Computed values

## amorphous silicon titanium oxide (Si₀.₈₁Ti₀.₁₉O₂)
r2SCAN with HSE06's shift results
remark: a learned potential made the glass
calculated Tauc gap: 4.87 eV
refractive index at 633 nm: 1.589